Crystal	Symmetry	Method	Result
HfZr2Fe	C2/m	DFT (r2SCAN)	average Bader volume of Hf 21.2 Å3; average Bader volume of Zr 18.6 Å3; average Bader volume of Fe 21.2 Å3
Ca3AgSn3	C2/m	DFT (r2SCAN)	average Bader volume of Ca 15.8 Å3; average Bader volume of Ag 27.3 Å3; average Bader volume of Sn 40.4 Å3
La3Zn3Al	C2/m	DFT (r2SCAN)	average Bader volume of La 27.1 Å3; average Bader volume of Zn 25.4 Å3; average Bader volume of Al 20.5 Å3
La2NiRhO6	C2/m	r2SCAN+U	average Bader volume of La 17.6 Å3; average Bader volume of Ni 8.2 Å3; average Bader volume of Rh 10.5 Å3; average Bader volume of O 11.4 Å3
FeRu3Ir4	C2/m	DFT (r2SCAN)	average Bader volume of Fe 10.0 Å3; average Bader volume of Ru 13.3 Å3; average Bader volume of Ir 15.0 Å3
AuBrF6	P21	r2SCAN+rVV10	average Bader volume of Au 16.9 Å3; average Bader volume of Br 17.0 Å3; average Bader volume of F 14.3 Å3
K2AgBiF6	P21/c	DFT (r2SCAN)	average Bader volume of K 19.8 Å3; average Bader volume of Ag 20.5 Å3; average Bader volume of Bi 17.5 Å3; average Bader volume of F 17.1 Å3
CaCu2GaAl	Imm2	DFT (r2SCAN)	average Bader volume of Ca 13.6 Å3; average Bader volume of Cu 19.3 Å3; average Bader volume of Ga 23.7 Å3; average Bader volume of Al 11.5 Å3
SrCaLa	P4/nmm	DFT (r2SCAN)	average Bader volume of Sr 43.5 Å3; average Bader volume of Ca 41.3 Å3; average Bader volume of La 52.2 Å3
TiPt2Zn2	Cmmm	DFT (r2SCAN)	average Bader volume of Ti 9.7 Å3; average Bader volume of Pt 20.0 Å3; average Bader volume of Zn 11.7 Å3
Ba4Nb4O11	P4/mmm	DFT (r2SCAN)	average Bader volume of Ba 22.0 Å3; average Bader volume of Nb 12.3 Å3; average Bader volume of O 12.6 Å3
BaAg2Zn3	C2/m	DFT (r2SCAN)	average Bader volume of Ba 30.0 Å3; average Bader volume of Ag 25.4 Å3; average Bader volume of Zn 17.5 Å3
Bi2O2(AsO4)	P21/c	DFT (r2SCAN)	average Bader volume of Bi 17.6 Å3; average Bader volume of As 7.9 Å3; average Bader volume of O 13.9 Å3
C17H15NO5	P-1	r2SCAN+rVV10	average Bader volume of C 9.0 Å3; average Bader volume of H 6.4 Å3; average Bader volume of O 15.7 Å3; average Bader volume of N 7.2 Å3
BaZnF6	R-3m	DFT (r2SCAN)	average Bader volume of Ba 22.5 Å3; average Bader volume of Zn 6.7 Å3; average Bader volume of F 13.8 Å3
RbAgCoBr5	C2/c	r2SCAN+U+rVV10	average Bader volume of Rb 28.5 Å3; average Bader volume of Ag 18.3 Å3; average Bader volume of Co 14.0 Å3; average Bader volume of Br 37.7 Å3
C8H4N4O2Pb	C2221	r2SCAN+rVV10	average Bader volume of Pb 25.0 Å3; average Bader volume of C 10.0 Å3; average Bader volume of O 14.2 Å3; average Bader volume of N 13.5 Å3; average Bader volume of H 6.4 Å3
TaMoN	P4/nmm	DFT (r2SCAN)	average Bader volume of Ta 11.8 Å3; average Bader volume of Mo 15.0 Å3; average Bader volume of N 10.2 Å3
3R-Pr5Ni19	-	DFT (r2SCAN)	average Bader volume of Pr 18.3 Å3; average Bader volume of Ni 13.4 Å3
Mn5Si3	I4/mcm	DFT (r2SCAN)	average Bader volume of Mn 11.5 Å3; average Bader volume of Si 15.1 Å3
CsRbBiF6	P-31c	DFT (r2SCAN)	average Bader volume of Cs 38.1 Å3; average Bader volume of Rb 27.1 Å3; average Bader volume of Bi 14.9 Å3; average Bader volume of F 19.0 Å3
CuHgPtO4	Imma	r2SCAN+U	average Bader volume of Cu 10.0 Å3; average Bader volume of Hg 19.9 Å3; average Bader volume of Pt 12.8 Å3; average Bader volume of O 11.2 Å3
MoO3	P63	DFT (r2SCAN)	average Bader volume of Mo 9.0 Å3; average Bader volume of O 13.3 Å3
Sr2AgIn4Al3	P-4m2	DFT (r2SCAN)	average Bader volume of Sr 21.0 Å3; average Bader volume of Ag 25.2 Å3; average Bader volume of In 31.1 Å3; average Bader volume of Al 20.1 Å3